Simulation summary

At the HSE06 + spin-orbit coupling level, tetragonal Ba₂Ca₂Sb₂S in I4/mmm, tetragonal shows an undoped Seebeck coefficient at 600 K in the density-of-states scattering model of -432 uV/K and an undoped Seebeck coefficient at 900 K in the density-of-states scattering model of -347 uV/K.